Calculated properties

gas-phase reaction ZnMe2(NMe3) → ZnMe2 + NMe3
functional: a collision-limit estimate on CCSD(T)//PBE0-D3(BJ)
remark: not checked against measurements
log10 of an upper bound on the high-pressure rate constant in s⁻¹ (200 °C): 11.9
log10 of an upper bound on the high-pressure rate constant in s⁻¹ (300 °C): 12.8

gas-phase reaction W(NEtMe)5 → W(NEtMe)4 + NEtMe
functional: a collision-limit estimate on r2SCAN-D4//PBE0-D3(BJ)
remark: not checked against measurements
log10 of an upper bound on the high-pressure rate constant in s⁻¹ (200 °C): 1.1
log10 of an upper bound on the high-pressure rate constant in s⁻¹ (300 °C): 4.5
log10 of an upper bound on the high-pressure rate constant in s⁻¹ (400 °C): 6.8

the gas-phase reaction Sn(allyl)2 → Sn(allyl) + allyl
functional: a collision-limit estimate on ωB97M(2)//PBE0-D3(BJ)
remark: not checked against measurements
log10 of an upper bound on the high-pressure rate constant in s⁻¹ (200 °C): -1.7
log10 of an upper bound on the high-pressure rate constant in s⁻¹ (300 °C): 1.9
log10 of an upper bound on the high-pressure rate constant in s⁻¹ (400 °C): 4.4

gas-phase reaction MoCl4(NH2) → MoCl3(NH2) + Cl
functional: a collision-limit estimate on CCSD(T)//PBE0-D3(BJ)
remark: not checked against measurements
log10 of an upper bound on the high-pressure rate constant in s⁻¹ (200 °C): -8.5
log10 of an upper bound on the high-pressure rate constant in s⁻¹ (300 °C): -4.0
log10 of an upper bound on the high-pressure rate constant in s⁻¹ (400 °C): -0.7

gas-phase reaction SiMe3(OH) → SiMe3 + OH
functional: a collision-limit estimate on PBE0-D3(BJ)
remark: not checked against measurements
log10 of an upper bound on the high-pressure rate constant in s⁻¹ (200 °C): -39.6
log10 of an upper bound on the high-pressure rate constant in s⁻¹ (300 °C): -29.7
log10 of an upper bound on the high-pressure rate constant in s⁻¹ (400 °C): -22.6

gas-phase reaction Sn(NEt2)4 → Sn(NEt2)3 + NEt2
functional: a collision-limit estimate on r2SCAN-D4//PBE0-D3(BJ)
remark: not checked against measurements
log10 of an upper bound on the high-pressure rate constant in s⁻¹ (200 °C): 0.9
log10 of an upper bound on the high-pressure rate constant in s⁻¹ (300 °C): 4.5
log10 of an upper bound on the high-pressure rate constant in s⁻¹ (400 °C): 6.9

gas-phase reaction Ir(CO)3(NO) → Ir(CO)2(NO) + CO
functional: a collision-limit estimate on r2SCAN-D4//PBE0-D3(BJ)
remark: not checked against measurements
log10 of an upper bound on the high-pressure rate constant in s⁻¹ (200 °C): 2.2
log10 of an upper bound on the high-pressure rate constant in s⁻¹ (300 °C): 5.1
log10 of an upper bound on the high-pressure rate constant in s⁻¹ (400 °C): 7.0

gas-phase reaction [Mo(OH)5]2 → 2 Mo(OH)5
functional: a collision-limit estimate on PBE0-D3(BJ)
remark: not checked against measurements; a ground state's spin is unsure; at the collision or kT/h limit
log10 of an upper bound on the high-pressure rate constant in s⁻¹ (200 °C): 13.0
log10 of an upper bound on the high-pressure rate constant in s⁻¹ (300 °C): 13.1

gas-phase reaction WOF4(AsH3) → WOF4 + AsH3
functional: a collision-limit estimate on CCSD(T)//PBE0-D3(BJ)
remark: not checked against measurements
log10 of an upper bound on the high-pressure rate constant in s⁻¹ (200 °C): 12.0
log10 of an upper bound on the high-pressure rate constant in s⁻¹ (300 °C): 12.7

gas-phase reaction WF2 → WF + F
functional: a collision-limit estimate on r2SCAN-D4//PBE0-D3(BJ)
remark: not checked against measurements; spin-orbit coupling is treated only roughly; a ground state's spin is unsure
log10 of an upper bound on the high-pressure rate constant in s⁻¹ (200 °C): -43.8
log10 of an upper bound on the high-pressure rate constant in s⁻¹ (300 °C): -33.1
log10 of an upper bound on the high-pressure rate constant in s⁻¹ (400 °C): -25.5

the gas-phase reaction SnCl3(OMe) → SnCl2(OMe) + Cl
functional: a collision-limit estimate on r2SCAN-D4//PBE0-D3(BJ)
remark: not checked against measurements
log10 of an upper bound on the high-pressure rate constant in s⁻¹ (200 °C): -20.2
log10 of an upper bound on the high-pressure rate constant in s⁻¹ (300 °C): -13.6
log10 of an upper bound on the high-pressure rate constant in s⁻¹ (400 °C): -9.0

gas-phase reaction Co(MeCp)(chd) → Co(chd) + MeCp, chd: 1,3-cyclohexadiene
functional: a collision-limit estimate on ωB97M-V//PBE0-D3(BJ)
remark: not checked against measurements; unsure, as CCSD(T) disagrees; a ground state's spin is unsure
log10 of an upper bound on the high-pressure rate constant in s⁻¹ (200 °C): -23.3
log10 of an upper bound on the high-pressure rate constant in s⁻¹ (300 °C): -15.4
log10 of an upper bound on the high-pressure rate constant in s⁻¹ (400 °C): -10.0

gas-phase reaction YCp3(PH3) → YCp3 + PH3
functional: a collision-limit estimate on CCSD(T)//PBE0-D3(BJ)
remark: not checked against measurements
log10 of an upper bound on the high-pressure rate constant in s⁻¹ (200 °C): 12.2
log10 of an upper bound on the high-pressure rate constant in s⁻¹ (300 °C): 13.0

gas-phase reaction Sb(NMe2)2 → Sb(NMe2) + NMe2
functional: a collision-limit estimate on r2SCAN-D4//PBE0-D3(BJ)
remark: not checked against measurements; a ground state's spin is unsure
log10 of an upper bound on the high-pressure rate constant in s⁻¹ (200 °C): -0.9
log10 of an upper bound on the high-pressure rate constant in s⁻¹ (300 °C): 2.6
log10 of an upper bound on the high-pressure rate constant in s⁻¹ (400 °C): 5.1

gas-phase reaction [GaH3]2 → 2 GaH3
functional: a collision-limit estimate on r2SCAN-D4//PBE0-D3(BJ)
remark: not checked against measurements
log10 of an upper bound on the high-pressure rate constant in s⁻¹ (200 °C): 3.7
log10 of an upper bound on the high-pressure rate constant in s⁻¹ (300 °C): 5.9
log10 of an upper bound on the high-pressure rate constant in s⁻¹ (400 °C): 7.5

gas-phase reaction GaCl(NMe2)2 → Ga(NMe2)2 + Cl
functional: a collision-limit estimate on CCSD(T)//PBE0-D3(BJ)
remark: not checked against measurements
log10 of an upper bound on the high-pressure rate constant in s⁻¹ (200 °C): -31.8
log10 of an upper bound on the high-pressure rate constant in s⁻¹ (300 °C): -23.3
log10 of an upper bound on the high-pressure rate constant in s⁻¹ (400 °C): -17.3